Compound  Symmetry  Functional  Result
triclinic C20H28Cu3N4O16  P-1, no. 2  r2SCAN+rVV10  computed minimum direct band gap 1.42 eV
Sr6N3I2Cl  P-3m1  r2SCAN+rVV10  in-plane (ab) hole effective mass 9.1 mₑ